Simulation summary

| formula | space group | system | experiment | theory | remark | result |
|---|---|---|---|---|---|---|
| SrGeS2 | P4/mmm | - | - | M06-SX | - | calculated direct band gap 1.541 eV; hole effective mass (harmonic mean over directions) 0.164 m0 |
| InAl4P4Sb | R3m | +1% biaxial strain parallel to (0001) | - | r2SCAN-L | - | hole effective mass (harmonic mean over directions) 0.307 m0; strain energy E_s 2.175 meV/atom; mean in-plane stress σ_∥ (positive = tensile) 1.558 GPa |
| InSbTe2 | C2/m | - | - | r²SCAN | - | heat of formation -0.20 eV atom⁻¹ |
| Nb3V3RhGa intermetallic | R3 | - | - | MS2 | - | density of states within about 0.2 eV of the Fermi energy 1.079 states/eV per atom |
| NbRuFeIn intermetallic | F-43m | +3% biaxial strain parallel to (001) | - | MACE-MPA-0 (machine-learned potential) | - | average volume per atom 16.2 Å³/atom |
| AgAlSiTe4 | I-4 | - | - | SCAN+rVV10 | - | heat of formation -0.23 eV atom⁻¹ |
| Nb3V5Pd intermetallic | Imm2 | - | - | r²SCAN | - | density of states within about 0.2 eV of the Fermi energy 0.978 states/eV per atom |
| AgNi2AlTe4 | I-42m | on the lattice of AgZn2AlTe4 | - | DFT-LDA | - | density of states within about 0.2 eV of the Fermi energy 0.753 states/eV per atom |
| PtNi9 intermetallic | P-6m2 | nonmagnetic calculation | - | BEEF-vdW | doubtful: the average over energy may be far from the value at the Fermi level itself, and can even change the other way | density of states within about 0.2 eV of the Fermi energy 3.404 states/eV per atom |
| palladium platinum nickel boride PdPtNi4B2 | Amm2 | -0.8% biaxial strain parallel to (001) | - | HSE | doubtful: it relaxed to a cell whose proportions differ from the given one's by over 8% | calculated band gap E_g 0.00 eV |
| Te4As3PSe2 | Cm | - | - | optB88-vdW | - | calculated band gap E_g 0.19 eV |
| scandium iron carbide ScFeC2 | Amm2 | -0.8% biaxial strain parallel to (001) | - | GGA-PBEsol | - | a-axis lattice constant 3.165 Å; lattice constant b 4.424 Å; c 5.814 Å; density 5.092 g/cm³; average distance from each atom to its closest neighbor 1.772 Å; shortest Sc nearest-neighbour distance 2.436 Å |
| PtSSe | P3m1 | -0.5% [11-20] uniaxial strain | - | rev-vdW-DF2 | - | average volume per atom 19.3 Å³/atom |
| In2SSe2 | Cc | - | - | GGA-PBEsol | doubtful | average high-frequency dielectric constant 7.463; static refractive index n(0) averaged over directions 2.732 |
| C5H5N3O | P-1 | at 8 GPa | - | HSE06+D3(BJ) | - | calculated band gap E_g 3.08 eV |
| barium strontium hafnium sulfide BaSrHfS4 | Cmmm | ε_biax = +1% in the (001) plane, all other strains zero | - | M08-HX | - | calculated direct band gap 3.996 eV |
| vanadium cobalt germanide VCoGe2 | P4/nmm | -0.5% biaxial strain parallel to (001) | - | r²SCAN | - | lattice strain Δd/d_0 of the (001) planes 0.391 % |
| VCu5 intermetallic | Cmmm | keeping the VNi5 lattice | - | GGA-PBEsol | - | magnetic moment per atom 0.30 μ_B/atom |
| D03 Mn3Si | - | +0.5% biaxial strain parallel to (001) | unstrained Mn3Si (DO3, Fm-3m): ordered moment = 0.19 μB (for Mn, A,C site) | GGA-PBEsol | doubtful | density of states within about 0.2 eV of the Fermi energy 0.975 states/eV per atom; mean carrier speed at the Fermi energy 1.792 10⁵ m/s; spin polarization near E_F 74.58 %; maximum spin magnetic moment on a single atom 2.264 Bohr magnetons; magnetocrystalline anisotropy energy E_MCA (positive favors an easy axis) -0.002 meV/atom; uniaxial magnetocrystalline anisotropy constant K_u (positive for easy axis) -0.034 MJ/m³ |
| Sc2AsTe | P6_3/mmc | - | - | MACE-MPA-0 (machine-learned potential) | - | bulk modulus B_0 71 GPa |
| potassium sodium gold antimonide K3NaAu2Sb2 | Pm | - | - | GGA-PBEsol | doubtful | average high-frequency dielectric constant 9.372; static refractive index n(0) averaged over directions 3.061 |
| RhIn3 intermetallic | Pnma | - | - | MACE-MPA-0 (machine-learned potential) | - | Hill shear modulus 30.13 GPa; VRH-averaged elastic modulus E 80.39 GPa; structural energy difference relative to the P42/mnm form 15.00 meV/atom; ν_VRH 0.334; v_L (polycrystal) 3.723 km/s; v_t (polycrystal) 1.859 km/s |
| strontium magnesium phosphide SrMg5P4 | P-3m1 | - | - | TPSS | - | hole effective mass (harmonic mean over directions) 0.336 m0 |
| cadmium tin oxide CdSnO3 | R-3 | R-3 ordering, 62% unlike pairs | - | r²SCAN | - | heat of formation -1.50 eV atom⁻¹ |